With r²SCAN, we obtain for MoCrCo2 intermetallic (P4/mmm) a Cr quadrupolar coupling constant CQ (absolute value) of 3.43 MHz, a highest-frequency Cr NQR line of 1.71 MHz, a principal component of the electric field gradient at the cobalt site of 1.80 ×10²¹ V/m², a η of the EFG at Co of 0.48, a Co quadrupolar coupling constant CQ (absolute value) of 18.2 MHz and a highest-frequency Co NQR line of 3.82 MHz.